Computed values

At the r2SCAN+rVV10 level, a K(Mo) center in 3R-MoS2 (remark: this charge state isn't settled) shows a Bader charge of the K atom (defect charge -1) of 0.65 e.